DFT results

MgY₃Sc₃Se₈ [R3̄m], neutral Se vacancy defect (5-fold site), supercell of 30 atoms by HISS => density of states within about 0.4 eV of the Fermi level 0.254 states/eV per atom
BaPt₂Ga₂ [I4/mmm], substitutional Sr on the Ba site, 1 out of 5 by r²SCAN+SOC => density of states within about 0.4 eV of the Fermi level 0.494 states/eV per atom